DFT results

At the PET-OMat-S+D3(BJ) (machine-learned potential) level, Rb2GeBr2I2 (space group I4/mmm, no. 139) shows a volume of 39.1 Å³/atom.

According to CAM-B3LYP, Ga8PAs7 (space group Cmm2) has a calculated largest spacing between adjacent energy levels near the Fermi level of 3.751 eV and a calculated energy of the lowest unoccupied state relative to the highest occupied state of 3.751 eV.

At the PBEsol level, CoNi3Cu3 (space group Imm2) shows a density of states N(E) averaged over approximately EF ± 0.4 eV of 1.140 states/eV per atom, a spin polarization near EF of -42.01 % and a highest spin moment of any atom of 1.626 Bohr magnetons.

According to PBEsol, UCoAs2 (space group P4/nmm, no. 129) has a spin polarization near EF of 46.22 % and a highest spin moment of any atom of 1.055 Bohr magnetons.

At the r²SCAN level, the V_Y× defect in YTaN2O (space group Pmc2_1, no. 26) (40 atoms per supercell) shows an avg. 1NN radial relaxation around the defect (+ outward, − inward) of 0.192 Å and a maximum displacement of a host atom from its unrelaxed position of 0.631 Å.

According to HSE06, the Ge_Al defect in CuAlSSe (space group I2_12_12_1, no. 24) (substituted fraction x = 1/8) (remark: doubtful: it includes the strain energy of another functional's geometry) has a substitutional energy of 3.10 eV.

According to HSE06, the Sc4Zn(101) surface (space group I4/mmm, no. 139) (film thickness 6.4 Å) (remark: doubtful: it includes the strain energy of another functional's geometry) has a surface energy γ of 1.36 J m⁻².

According to r²SCAN+rVV10, a neutral Ni-on-Pt antisite (next to 4 Fe and 8 Pt) in Fe4Pt5Ni4 (space group P-1) (26-atom cell, from the pure elements) (remark: doubtful: it includes the strain energy of another functional's geometry) has a formation energy of 0.18 eV.

According to LDA, Ga4AlP3Sb2 (space group Cm) has a hole effective mass (harmonic mean over directions) of 0.121 m0.

At the vdW-DF level, the V_Se× defect (site 4 of 4) in Hf2TaS2Se4 (space group P3m1, no. 156) (vs. pure elements, 36 atoms/cell) (remark: doubtful: it includes the strain energy of another functional's geometry) shows a formation energy of 2.05 eV.

At the rMS-RPBEl level, the Ti_Hf defect (3-fold site) in Hf4BiAsP2 (space group P-6m2, no. 187) (substituted fraction x = 1/16) shows a density of states N(E) averaged over approximately EF ± 0.4 eV of 0.287 states/eV per atom.

At the vdW-DF2 level, La4SbSe2S (space group Fmmm, no. 69) shows a density of states N(E) averaged over approximately EF ± 0.4 eV of 0.624 states/eV per atom.

At the HISS level, Mn2Pt10AsP (space group I4/mmm, no. 139) shows a calculated energy gap of 0.00 eV.

According to PBEsol, MnFe7Pt3Ni3 (space group P4mm, no. 99) has a lattice parameter a of 2.617 Å and a c-axis length of 24.86 Å.

According to r²SCAN, the O_i× defect in spinel LiAl5O8 (56 atoms per supercell) has a maximum displacement of a host atom from its unrelaxed position of 0.766 Å.

At the SCAN+rVV10 level, the Cd5S2Se3(100) surface (space group I-4m2, no. 119) (film thickness 6.3 Å) shows a calculated energy gap of 1.80 eV.

At the r²SCAN+rVV10+SOC level, the Al_Co defect in CeCo3B2 (space group P6/mmm, no. 191) (substituted fraction x = 1/18) shows a density of states N(E) averaged over approximately EF ± 0.4 eV of 0.664 states/eV per atom.

According to r²SCAN, Ba2CdB2O6 (space group C2/m, no. 12) has a volume of 13.6 Å³/atom.

According to HSE06, ZnWO4 (space group P2/c, no. 13) has a calculated largest spacing between adjacent energy levels near the Fermi level of 4.386 eV and a calculated energy of the lowest unoccupied state relative to the highest occupied state of 4.386 eV.

At the r²SCAN level, HfNbCN (space group P4mm, no. 99) shows a density of states N(E) averaged over approximately EF ± 0.4 eV of 0.337 states/eV per atom.

According to HSE06, CaS2 (space group Immm, no. 71) has a lattice parameter a of 5.073 Å, a lattice parameter b of 5.097 Å, a c-axis length of 5.460 Å, a density ρ of 2.451 g/cc, a ⟨dNN⟩ of 2.376 Å and an average S nearest-neighbor distance of 2.101 Å.

At the HSEsol level, the (11-20) surface of MgAs2O6 (space group P-31m) (9.6 Å film) shows an EA of 4.90 eV.

According to PBEsol, the (100) surface of MgPd7Sb2As2 (space group C2/m) (8.1 Å film) has a workfunction of 4.53 eV.

According to TASK, the V_N× defect (3-fold site) in RbLaSiC4N8 (space group I-4, no. 82) (30 atoms per supercell) has a total spin moment per cell of 1 Bohr magnetons and a highest spin moment of any atom of 0.310 Bohr magnetons.